Computed values

Crystal	Space group	Method	net magnetic moment μ [Bohr magnetons per atom]
monoclinic NaSbBr₄	P2/c, no. 13	r²SCAN+rVV10	0.0